Simulation summary

| crystal | space group | system | theory | remark | result |
|---|---|---|---|---|---|
| 3C-SiC | F-43m | Mn at the C position, +1 charge state with 2 unpaired electrons, Mn displaced to an interstitial-like position next to a vacancy | DFT-r2SCAN | - | on-site force constant of Mn (softest direction) 8.5 eV/Å²; on-site force constant of Mn (intermediate direction) 24.7 eV/Å²; on-site force constant of Mn (stiffest direction) 24.7 eV/Å² |
| C | Fd-3m | Mn on C's site, charge +1, 2 unpaired electrons | DFT-PBEsol | from a small supercell, whose images affect the defect strongly | on-site force constant of Mn (in any direction) 34.9 eV/Å² |
| wurtzite AlN | P6₃mc | manganese atom occupying an aluminum lattice site (Mn_Al), charge state +2, 2 unpaired electrons | DFT-HSE06 | - | on-site force constant of Mn (softest direction) 26.0 eV/Å²; on-site force constant of Mn (intermediate direction) 30.2 eV/Å²; on-site force constant of Mn (stiffest direction) 30.2 eV/Å² |
| alpha-Al₂O₃ | - | manganese atom occupying an aluminum lattice site (Mn_Al), charge state +1, 3 unpaired electrons | DFT-PBEsol | - | on-site force constant of Mn (softest direction) 29.6 eV/Å²; on-site force constant of Mn (intermediate direction) 31.7 eV/Å²; on-site force constant of Mn (stiffest direction) 31.7 eV/Å² |
| zinc-blende GaAs | - | manganese atom occupying a gallium lattice site (Mn_Ga), charge state -1, 5 unpaired electrons | DFT-r2SCAN | - | on-site force constant of Mn (in any direction) 8.2 eV/Å² |